DFT results

When Ni/Si-terminated NiSi(111) with B in a subsurface interstitial position (axes b < a < c, 1.3 B atoms/nm², most stable site up to 2.15 Å deep) is calculated with BEEF-vdW on rescaled rev-vdW-DF2 geometries (remark: the same calculation in rev-vdW-DF2 missed its lab check on pure metals), the absorption energy (B taken from gaseous BH3 minus 3/2 H2, negative if exothermic) is -0.03 eV and the energy relative to B on the surface is 0.85 eV.
We ran BEEF-vdW on rescaled rev-vdW-DF2 geometries on atomic boron incorporated interstitially in tetragonal MoSi2 just below its Si-terminated (112) facet (1.2 B atoms/nm², most stable site up to 2.15 Å deep) (remark: the same calculation in rev-vdW-DF2 missed its lab check on pure metals) and found that its absorption energy (B taken from gaseous BH3 minus 3/2 H2, negative if exothermic) is -0.43 eV and its energy relative to B on the surface is -0.69 eV.
When interstitial nitrogen just below the tantalum (110) surface (1.6 N atoms/nm², most stable site up to 2.15 Å deep) is calculated with rev-vdW-DF2 (remark: this method missed its lab check on pure metals), the absorption energy (N taken from gaseous NH3 minus 3/2 H2, negative if exothermic) is -1.51 eV and the energy relative to N on the surface is 0.60 eV.
When subsurface interstitial B under the Cu(111) surface (2.0 B atoms/nm², most stable site up to 2.15 Å deep) is calculated with RPBE on rescaled rev-vdW-DF2 geometries (remark: the same calculation in rev-vdW-DF2 missed its lab check on pure metals), the absorption energy (B taken from gaseous BH3 minus 3/2 H2, negative if exothermic) is 0.51 eV and the energy relative to B on the surface is -0.71 eV.
When interstitial fluorine just below the rhodium (111) surface (1.8 F atoms/nm², most stable site 2.15 to 4.3 Å deep) is calculated with RPBE on rescaled rev-vdW-DF2 geometries (remark: the same calculation in rev-vdW-DF2 missed its lab check on pure metals; metastable, as a structure with a displaced host atom lies lower), the absorption energy (F taken from gaseous HF minus ½ H2, negative if exothermic) is 5.43 eV and the energy relative to F on the surface is 5.11 eV.
When interstitial hydrogen just below the iridium (111) surface (1.7 H atoms/nm², most stable site 2.15 to 4.3 Å deep) is calculated with BEEF-vdW on rescaled rev-vdW-DF2 geometries (remark: the same calculation in rev-vdW-DF2 missed its lab check on pure metals), the absorption energy (H taken from gaseous ½ H2, negative if exothermic) is 1.17 eV and the energy relative to H on the surface is 1.49 eV.
When subsurface interstitial B under the ferromagnetic Co(0001) surface (2.1 B atoms/nm², most stable site up to 2.15 Å deep) is calculated with rev-vdW-DF2 (remark: this method missed its lab check on pure metals), the absorption energy (B taken from gaseous BH3 minus 3/2 H2, negative if exothermic) is -0.55 eV and the energy relative to B on the surface is -0.11 eV.
We ran BEEF-vdW on rescaled rev-vdW-DF2 geometries on subsurface interstitial S under the Si-terminated C54-TiSi2(111) surface (axes a < b < c, 1.5 S atoms/nm², most stable site 2.15 to 4.3 Å deep) (remark: the same calculation in rev-vdW-DF2 missed its lab check on pure metals; the clean surface is partly reconstructed; metastable, as a structure with a displaced host atom lies over 1 eV lower) and found that its absorption energy (S taken from gaseous H2S minus H2, negative if exothermic) is 4.24 eV and its energy relative to S on the surface is 5.47 eV.
When interstitial nitrogen just below the ruthenium (0001) surface (1.7 N atoms/nm², most stable site up to 2.15 Å deep) is calculated with rev-vdW-DF2 (remark: this method missed its lab check on pure metals), the absorption energy (N taken from gaseous NH3 minus 3/2 H2, negative if exothermic) is 1.86 eV and the energy relative to N on the surface is 2.24 eV.
We ran r²SCAN+rVV10 on rescaled rev-vdW-DF2 geometries on H at a subsurface interstitial site of Al-terminated RuAl(100) (1.4 H atoms/nm², most stable site 2.15 to 4.3 Å deep) (remark: the same calculation in rev-vdW-DF2 missed its lab check on pure metals) and found that its absorption energy (H taken from gaseous ½ H2, negative if exothermic) is 0.35 eV and its energy relative to H on the surface is 0.57 eV.
We ran RPBE on rescaled rev-vdW-DF2 geometries on interstitial oxygen just below the aluminum (111) surface (2.0 O atoms/nm², most stable site up to 2.15 Å deep) (remark: the same calculation in rev-vdW-DF2 missed its lab check on pure metals) and found that its absorption energy (O taken from gaseous H2O minus H2, negative if exothermic) is -0.72 eV and its energy relative to O on the surface is 0.86 eV.
When subsurface interstitial H under the Ni-terminated δ-Ni2Si(100) surface (axes b < a < c, 1.9 H atoms/nm², most stable site up to 2.15 Å deep) is calculated with r²SCAN+rVV10 on rescaled rev-vdW-DF2 geometries (remark: the same calculation in rev-vdW-DF2 missed its lab check on pure metals; the clean slab may be magnetic), the absorption energy (H taken from gaseous ½ H2, negative if exothermic) is 0.50 eV.
We ran r²SCAN+rVV10 on rescaled rev-vdW-DF2 geometries on interstitial hydrogen just below the tungsten (110) surface (1.8 H atoms/nm², most stable site up to 2.15 Å deep) (remark: the same calculation in rev-vdW-DF2 missed its lab check on pure metals) and found that its absorption energy (H taken from gaseous ½ H2, negative if exothermic) is 0.97 eV and its energy relative to H on the surface is 1.81 eV.
We ran r²SCAN+rVV10 on rescaled rev-vdW-DF2 geometries on subsurface interstitial C under the Mo(110) surface (1.8 C atoms/nm², most stable site 2.15 to 4.3 Å deep) (remark: the same calculation in rev-vdW-DF2 missed its lab check on pure metals) and found that its absorption energy (C taken from gaseous CH4 minus 2 H2, negative if exothermic) is 2.54 eV and its energy relative to C on the surface is 1.39 eV.
We ran r²SCAN+rVV10 on rescaled rev-vdW-DF2 geometries on F at a subsurface interstitial site of Si-terminated CoSi2(111) (2.0 F atoms/nm², most stable site 2.58 to 5.16 Å deep) (remark: the same calculation in rev-vdW-DF2 missed its lab check on pure metals; the thin clean slab is slightly more stable with its upper planes slid) and found that its absorption energy (F taken from gaseous HF minus ½ H2, negative if exothermic) is 2.66 eV and its energy relative to F on the surface is 3.91 eV.
When subsurface interstitial C under the Si-terminated IrSi(011) surface (axes b < a < c, 1.3 C atoms/nm², most stable site up to 2.15 Å deep) is calculated with rev-vdW-DF2 (remark: this method missed its lab check on pure metals; a whole plane shifted sideways, so it may depend on the slab's size), the absorption energy (C taken from gaseous CH4 minus 2 H2, negative if exothermic) is 3.38 eV and the energy relative to C on the surface is 0.62 eV.
We ran rev-vdW-DF2 on subsurface interstitial H under the Si-terminated NiSi2(111) surface (2.0 H atoms/nm², most stable site 2.58 to 5.16 Å deep) (remark: this method missed its lab check on pure metals) and found that its absorption energy (H taken from gaseous ½ H2, negative if exothermic) is 1.52 eV and its energy relative to H on the surface is 1.81 eV.
We ran BEEF-vdW on rescaled rev-vdW-DF2 geometries on subsurface interstitial P under the Al-terminated γ-TiAl(110) surface (indices of the four-atom cell, 1.5 P atoms/nm², most stable site up to 2.15 Å deep) (remark: the same calculation in rev-vdW-DF2 missed its lab check on pure metals) and found that its absorption energy (P taken from gaseous PH3 minus 3/2 H2, negative if exothermic) is 0.38 eV and its energy relative to P on the surface is 1.78 eV.
We ran BEEF-vdW on rescaled rev-vdW-DF2 geometries on subsurface interstitial O under the Ru/Si-terminated CsCl-type RuSi(110) surface (1.4 O atoms/nm², most stable site up to 2.15 Å deep) (remark: the same calculation in rev-vdW-DF2 missed its lab check on pure metals) and found that its absorption energy (O taken from gaseous H2O minus H2, negative if exothermic) is 3.25 eV and its energy relative to O on the surface is 3.32 eV.
We ran r²SCAN+rVV10 on rescaled rev-vdW-DF2 geometries on Al/Sc-terminated Al3Sc(111) with N in a subsurface interstitial position (1.1 N atoms/nm², most stable site up to 2.15 Å deep) (remark: the same calculation in rev-vdW-DF2 missed its lab check on pure metals) and found that its absorption energy (N taken from gaseous NH3 minus 3/2 H2, negative if exothermic) is -0.39 eV and its energy relative to N on the surface is -0.03 eV.
When subsurface interstitial O under the Nb(110) surface (1.6 O atoms/nm², most stable site up to 2.15 Å deep) is calculated with RPBE on rescaled rev-vdW-DF2 geometries (remark: the same calculation in rev-vdW-DF2 missed its lab check on pure metals), the absorption energy (O taken from gaseous H2O minus H2, negative if exothermic) is -0.46 eV and the energy relative to O on the surface is 1.67 eV.
We ran RPBE on rescaled rev-vdW-DF2 geometries on atomic nitrogen incorporated interstitially in tetragonal WSi2 just below its Si-terminated (112) facet (1.2 N atoms/nm², most stable site 2.15 to 4.3 Å deep) (remark: the same calculation in rev-vdW-DF2 missed its lab check on pure metals) and found that its absorption energy (N taken from gaseous NH3 minus 3/2 H2, negative if exothermic) is 3.16 eV and its energy relative to N on the surface is 2.91 eV.
We ran BEEF-vdW on rescaled rev-vdW-DF2 geometries on subsurface interstitial B under the Al-terminated θ-CuAl2(001) surface (1.4 B atoms/nm², most stable site up to 2.15 Å deep) (remark: the same calculation in rev-vdW-DF2 missed its lab check on pure metals) and found that its absorption energy (B taken from gaseous BH3 minus 3/2 H2, negative if exothermic) is 0.41 eV and its energy relative to B on the surface is 0.42 eV.
We ran BEEF-vdW on rescaled rev-vdW-DF2 geometries on F at a subsurface interstitial site of Si-terminated Mo3Si(110) (1.5 F atoms/nm², most stable site up to 2.15 Å deep) (remark: the same calculation in rev-vdW-DF2 missed its lab check on pure metals) and found that its absorption energy (F taken from gaseous HF minus ½ H2, negative if exothermic) is 4.26 eV and its energy relative to F on the surface is 5.41 eV.